Calculated properties

rhombohedral NaCoAsO4 [R-3, no. 148]; PBE+U; enthalpy of formation: -1.78 eV atom⁻¹
tetragonal Sb2Ba2CuO6 [I4/mmm, no. 139]; DFT-PBE; enthalpy of formation: -1.50 eV atom⁻¹